compound & space group & functional & result \\
\hline
tantalum iron carbide TaFeC & P4/nmm & r²SCAN & largest atomic moment 2.66 μB; magnetisation 0.00 T; size of the spin polarisation at Fermi level 0.0 %; lead of parallel spins over the best other order -11 meV per magnetic atom \\
calcium manganese sulfide Ca$_4$MnS$_5$ & R-3m & r²SCAN+rVV10 & formation energy -2.18 eV per atom \\
lithium nickel dioxide & C2/m & r²SCAN+U+rVV10 & magnetic moment 0.25 μB per atom \\
BaZnF4 & Cmc21 & HSE & magnetic moment 0.00 μB per atom \\